Simulation summary

NiPtF6 (R-3), (01-12) face by r²SCAN+rVV10 → surface energy per unit area 0.67 J m-2
Li5Cu2Ni3O10 (P-1), (-1 1 1) face by r2SCAN meta-GGA → surface energy per unit area 1.22 J m-2
Sr5YO6 (C2/m), (11-1) surface by r2SCAN meta-GGA → surface energy per unit area 0.51 J m-2
Na2Sr6Ni (Fm-3m), (1 1 1) face, no spin by r2SCAN meta-GGA → surface energy per unit area 0.29 J m-2